Simulation summary

compound & space group & case & method & remark & result \\
\hline
NaGeH$_3$ & P2$_1$/m, #11 & - & SG4 & - & mean electronic relative permittivity 4.731; long-wavelength refractive index (mean over directions) 2.175 \\
Hg$_2$Zn$_4$S$_5$Se & R3m, #160 & +2% biaxial strain in the (0001) plane, other dimensions held & PET-OMat-S (machine-learned potential) & without LO-TO splitting & top optical phonon 305 cm-1 \\
Mg$_6$SSe$_2$Te$_3$ & Pm, #6 & +2.4% biaxial strain in the (100) plane & r2SCAN+D3(BJ)-ATM & - & computed band gap 2.60 eV \\
Ga2AlPAs2 & P3m1 & +0.75% biaxial strain in the (0001) plane & PBEsol & without LO-TO splitting & top optical phonon 403 cm-1 \\
ZnIr2Te4 & Fd-3m & - & PET-OMAD-S (machine-learned potential) & - & bulk modulus 76 GPa \\
Rh$_2$GaB$_2$ & I4/mmm, #139 & - & r2SCAN+D3(BJ)-ATM & - & energy of formation -0.38 eV/atom \\
K$_2$TlVSe$_4$ & I$\bar{4}$2m, #121 & - & PBEsol & without LO-TO splitting & top optical phonon 373 cm-1 \\
Cu$_6$SnWSe$_4$S$_4$ & Imm2, #44 & +2.4% biaxial strain in the (010) plane, other dimensions held & PBEsol & - & energy relative to the unstrained cell 9.771 meV/atom; mean in-plane stress, positive in tension 3.018 GPa \\